According to r2SCAN+rVV10, Cmcm BaPd(010) on Fm-3m TaC(100) has an ideal work of separation of 0.914 J/m^2, a shortest interatomic distance across the interface of 3.03 Å and a contact potential difference of -1.40 eV.
According to HSE06 + SOC, In0.6875Ga0.3125As0.5625P0.4375/In0.6875Al0.3125As on InP(001) has a barrier height for electrons going from In0.6875Ga0.3125As0.5625P0.4375 to In0.6875Al0.3125As of 0.165 eV, a barrier height for holes going from In0.6875Ga0.3125As0.5625P0.4375 to In0.6875Al0.3125As of -0.0466 eV, a calculated band gap of In0.6875Ga0.3125As0.5625P0.4375 of 0.884 eV and a calculated band gap of In0.6875Al0.3125As of 1.00 eV.
According to r2SCAN+rVV10, cubic Laves phase NdPt2 (110) grown on C-type Ho2O3 (110) has a shortest interatomic distance across the interface of 2.27 Å and a potential step due to the interface dipole of 1.34 eV.
According to r2SCAN+rVV10, cubic RhSi (110) grown on tetragonal ZnF2 (110), fit 2 has a shortest interatomic distance across the interface of 1.76 Å and a potential step due to the interface dipole of -0.587 eV.
At the r2SCAN+rVV10 level, tetragonal HgCdTe2 (001) [zincblende (100)] grown on L-Mg2NF (001) shows an ideal work of separation of 0.447 J/m^2, a shortest interatomic distance across the interface of 2.29 Å and a potential step due to the interface dipole of 0.877 eV.
At the r2SCAN+rVV10 level, Fm-3m ZrN(100) on I41md NbAs(101), fit 2 shows an ideal work of separation of 2.07 J/m^2, a shortest interatomic distance across the interface of 2.39 Å and a contact potential difference of -2.29 eV.
According to r2SCAN+rVV10, cubic YH2 (111) grown on hexagonal BeO (11-20) has a shortest interatomic distance across the interface of 1.47 Å and a potential step due to the interface dipole of -0.197 eV.
At the r2SCAN+rVV10 level, trigonal BeF2 (10-10) grown on trigonal SiO2 (01-11) shows a shortest interatomic distance across the interface of 1.47 Å.